Simulation summary

Zn$_{2}$Sr$_{5}$ (001) [C2/c, #15], 8.1 Å thin film by DFT-r2SCAN → mean distance to the nearest neighbour 3.200 Å, distance between the film's outermost nuclei 6.714 Å, shortest distance between two atoms 3.078 Å
hcp Ca [P63/mmc], (0001) surface, 12.8 Å film by DFT-r2SCAN → mean distance to the nearest neighbour 3.907 Å, distance between the film's outermost nuclei 9.639 Å, shortest distance between two atoms 3.907 Å
LaPtAuSi2 [P4/nmm], (100) surface, 8.6 Å film by DFT-r2SCAN → mean distance to the nearest neighbour 2.605 Å, distance between the film's outermost nuclei 6.640 Å, shortest distance between two atoms 2.389 Å
CuNb$_{2}$Si$_{2}$ (010) [Immm, #71], 12.9 Å thin film by DFT-r2SCAN → mean distance to the nearest neighbour 2.438 Å, distance between the film's outermost nuclei 12.57 Å, shortest distance between two atoms 2.254 Å